DFT results

Crystal  System  Theory  Remark  NQCC C_Q for ¹⁷O [MHz]
amorphous InGaZnO4 with a low mass density of 5.53 g cm⁻³  O atom (bonded to 2 In and 1 Ga; 2.85 Å from the defect) at interstitial H (charge -1; as H on metal; nearest metals Zn at 1.6 Å, Zn at 1.7 Å, In at 2.3 Å, Ga at 3.3 Å and Zn at 3.5 Å)  HSE06 on r²SCAN geometries  such values missed their lab check; a learned potential made the glass; usually not the lowest form at this charge  5.69